DFT results

PW91 gives Cu2O2Pb (C2/c, No. 15) (strained +3.38% in shear between [001] and [010]) a strain energy of 0.678 meV atom⁻¹ and a shear stress component of 0.460 GPa.
DFT (PBE) gives a 2D form of SSe5Ti3 (keeping the Mo3SSe5 lattice) an average distance from each atom to its closest neighbor of 2.473 Å, a height difference Δz between the highest and lowest atoms of 3.476 Å and an average nearest-neighbor distance at the 6-coordinate Ti site of 2.519 Å.
DFT (PBEsol) predicts that B2 AlRu (uniaxial [111] strain of -2%) (remark: without LO-TO splitting) has a highest-frequency Γ mode without LO–TO splitting of 354 cm⁻¹.
r²SCAN+rVV10 gives TaW2ZrS8 (Pmm2) a density of states N(E) averaged over approximately EF ± 0.4 eV of 0.407 states/eV per atom.
PW91 predicts that a sheet of GaSe (+1% uniaxial strain along a shortest lattice vector, other dimensions held) has a strain energy of 0.534 meV atom⁻¹ and a 2D uniaxial stress σ (positive in tension) of 0.679 N/m.
MACE-MPA-0 (machine-learned potential) gives C6PbSi5 (P3m1, No. 156) a formation energy from the elements of 0.10 eV/atom.
DFT (PBE) predicts that HfMo3N4 (P2/m) has a density of states N(E) averaged over approximately EF ± 0.2 eV of 0.449 states/eV per atom.
HSEsol predicts that manganese(II) selenide (R-3m, No. 166) ((11-20) in-plane biaxial strain of +1%) has a maximum spin magnetic moment on a single atom of 4.397 Bohr magnetons.
DFT (PBE) gives MnWSn (P63/mmc) a calculated electronic band gap of 0.00 eV.
PBE+U predicts that CrMgO6Sr3 (C2/c, No. 15) has a formation energy from the elements of -2.88 eV/atom.
rSCAN predicts that CoHf2Ni3Si4 (C222, No. 21) ((001) in-plane biaxial strain of +1.5%) has a density of states N(E) averaged over approximately EF ± 0.2 eV of 0.432 states/eV per atom, a spin polarization near the Fermi level of 7.02 % and a maximum spin magnetic moment on a single atom of 1.122 Bohr magnetons.
AM05 gives NO2SrTa (C2/m, No. 12) a calculated electronic band gap of 1.04 eV. Experiment gives NO2SrTa (perovskite, I4/mcm) a band gap of 2.2 eV.
PW91 gives TaW7 (P-4m2, No. 115) (remark: doubtful) a density of states N(E) averaged over approximately EF ± 0.2 eV of 0.443 states/eV per atom.
r2SCAN meta-GGA gives ordered CdS0.1Se0.9 (Cm, No. 8) (strained +4.5% in shear between [010] and [100]) a calculated Eg^dir of 1.010 eV.
GW (G0W0 from LDA) predicts that hafnium orthosilicate (F-43m, No. 216) has a calculated electronic band gap of 7.34 eV. As measured, HfSiO4 (amorphous) has a band gap of 6.0 eV.
PET-OMat-S (machine-learned potential) gives Hf2KLaO6 (Pmm2, No. 25) a V/N of 14.1 A^3/atom.
DFT (PBEsol) predicts that AuBiCuSn (P3m1, No. 156) has a unit cell dimension a of 4.365 Å, a unit cell dimension c of 5.268 Å, a calculated density of 11.24 g/cm³ and an average distance from each atom to its closest neighbor of 2.688 Å.
PET-OMat-S (machine-learned potential) predicts that Co2Ni2RuSi10 (R3m, No. 160) has a V/N of 13.5 A^3/atom.
PBE+D2 gives ordered In0.5Ga0.5Se (R3m, No. 160) a harmonic average of the effective mass of holes over crystal directions of 0.121 m_e.
DFT (PBE) gives BaCd2P2 (P-3m1, No. 164) a V/N of 26.1 A^3/atom.
PET-OMat-S (machine-learned potential) gives Al2InN5Sc2 (C2/m, No. 12) ((010) in-plane biaxial strain of -1%) a V/N of 10.5 A^3/atom.
PBEsol+SOC predicts that NbSiC2 (P3m1) has a density of states N(E) averaged over approximately EF ± 0.2 eV of 0.587 states/eV per atom and a mean magnitude of the group velocity on the Fermi surface of 3.027 10⁵ m/s.
PBE0@PBE predicts that CdZn3S3Se (P3m1) has a calculated Eg^dir of 3.222 eV.
DFT (PBEsol) predicts that Ga2ScZr (Pmmm, No. 47) ((001) in-plane biaxial strain of +1%) has a longest center-to-vertex distance in the Sc coordination polyhedron of 3.074 Å and a strain perpendicular to the (001) plane of -1.143 %.